DFT results

Task: estimate the DFT (r2SCAN) result for trigonal SrCa₂O₃ (P3̄m1).
Answer: mean longitudinal polar phonon 66 meV

Q: What does DFT (r2SCAN) give for Ba2Cu2ZrS5 (C2/m)?
A: The mean longitudinal polar phonon is 25 meV.

Task: estimate the DFT (r2SCAN) result for orthorhombic MgSiP₂ (Pna2₁).
Answer: mean longitudinal polar phonon 55 meV

Q: What does DFT (r2SCAN) give for orthorhombic BaSi₂?
A: The mean longitudinal polar phonon is 20 meV.

Task: estimate the r2SCAN+rVV10 and r2SCAN result for rhombohedral MgCd₄Se₅ (R3m).
Answer: mean longitudinal polar phonon 28 meV

Task: estimate the DFT (r2SCAN) result for cubic Tb₃Cu₃Sb₄ (I4̄3d).
Answer: mean longitudinal polar phonon 15 meV

Q: What does DFT (r2SCAN) give for orthorhombic HoAgSe₂ (P2₁2₁2₁)?
A: The mean longitudinal polar phonon is 23 meV.

Q: What does r2SCAN+rVV10 and r2SCAN give for cubic Cd₈Te₇Se (F4̄3m)?
A: The mean longitudinal polar phonon is 21 meV.

Task: estimate the r2SCAN+rVV10 and r2SCAN result for orthorhombic Ba₂LuInSe₅ (Cmc2₁).
Answer: mean longitudinal polar phonon 21 meV

Q: What does r2SCAN+rVV10 and r2SCAN give for orthorhombic CsNdCdTe₃ (Cmcm)?
A: The mean longitudinal polar phonon is 17 meV.

Task: estimate the DFT (r2SCAN) result for orthorhombic Al₅As₃S₃ (Pmm2).
Answer: mean longitudinal polar phonon 47 meV

Q: What does r2SCAN+rVV10 and r2SCAN give for trigonal InGaSeS (P3̄m1)?
A: The mean longitudinal polar phonon is 33 meV.